First-principles data

CoCp2 adsorbed on hydroxylated bixbyite In2O3(111), with 3.4 bridging OH per nm², coverage 0.56 per nm², intact by r²SCAN+rVV10 (remark: the gap nearly closes, so it's sensitive to the cell and method) => nonlocal vdW term of the adsorption energy -0.54 eV
gaseous Ni(OH)2, name: dihydroxonickel by G0W0@ωB97X-D3(BJ)//ωB97X-D3(BJ) (remark: not checked against measurements) => electron binding energy of occupied level 1, numbered downward from the highest with degenerate levels taken together 10.8 eV, electron binding energy of occupied level 2, numbered downward from the highest with degenerate levels taken together 11.2 eV, electron binding energy of occupied level 3, numbered downward from the highest with degenerate levels taken together 11.2 eV, electron binding energy of occupied level 4, numbered downward from the highest with degenerate levels taken together 11.2 eV, electron binding energy of occupied level 5, numbered downward from the highest with degenerate levels taken together 11.6 eV, electron binding energy of occupied level 6, numbered downward from the highest with degenerate levels taken together 11.6 eV
an extra Rh atom in amorphous In2O3, charge +3, mean over cells by r²SCAN+rVV10 on r²SCAN geometries (remark: not checked against measurements; a learned potential made the glass; charge or spin leaves the guest in some cells; a lower path may be missing) => overall barrier to travel 10 Å from the most stable position 3.61 eV
Ru(0001), with a quarter layer of O in hcp hollows (2×2), band of the in-plane vibration of H bonded to three Ru (the lower in wavenumber of 2 such; one mode per cell) at the reacting site after the step MeOH → OMe* + H* (MeOH dissociates at a bond to H), 1.0 nm² cell by r²SCAN+rVV10 (remark: not checked against measurements; the product may have lower forms) => IR intensity per cell from the dynamic dipole normal to the surface 0.0 km/mol
hydroxylated monoclinic ZrO2(-111), with 4.5 bridging OH per nm², C atom (bonded to 3 H and C; one of 6 alike) of intact adsorbed SiH2(NHtBu)2, coverage 0.75 per nm² by r²SCAN ΔSCF on r²SCAN+rVV10 geometries (remark: its lab check passed, but had no case like this; a bond of the surface opens) => binding energy E_b of the carbon 1s level with respect to the vacuum level of the surface without adsorbates (calibrated to one measured line) 289.33 eV
GaP (F-43m), Si on Ga's site at the P core of the perfect 60° dislocation, Burgers vector 1/2⟨110⟩, line along ⟨110⟩, glide plane (111), core structure: glide set, with a 5/7 ring and a single period, one defect per 15.4 Å of line by r2SCAN meta-GGA => shortest bond length of Si at the dislocation core in the +1 charge state 2.22 Å, Löwdin atomic charge of Si at the dislocation core (defect charge state +1) 0.46 e, distance r from the core center, most stable site, charge state +1 2.9 Å, percentage excess in Voronoi volume, in the pristine core, at its preferred site in charge state +1 -6.5 %
reaction MoCp(CO)2* → Mo(CO)2* + (Cp)* on Mo(110) precovered with 11.4 O per nm², A = 1.75 nm² by harmonic transition-state theory on r²SCAN+rVV10//rev-vdW-DF2 (remark: the same calculation in rev-vdW-DF2 missed its lab check on clean surfaces' barriers; the layer has a lower arrangement that the search missed; the barrier may be far too high, as the path may not begin at the reactant's lowest pose; the surface itself rearranges; the layer rearranges into a higher form than its reference, and a lower one may exist; the saddle is mainly another motion than the bond's breaking) => lg(k_fwd/s⁻¹) at 200 °C -22.0, lg(k_fwd/s⁻¹) at 300 °C -15.6, lg(k_fwd/s⁻¹) at 400 °C -11.1
Si, interstitial oxygen atom adjacent to an interstitial fluorine atom (O_i–F_i), μ_tot(q = +1) = 0 μB, μ_tot(q = 0) = 1 μB by HISS (remark: one charge is never the lowest (negative U); such values missed their lab check) => vertical optical ionization energy, electron to the conduction band, initial charge state 0 0.71 eV, vertical photoluminescence energy for hole capture at charge 0 0.71 eV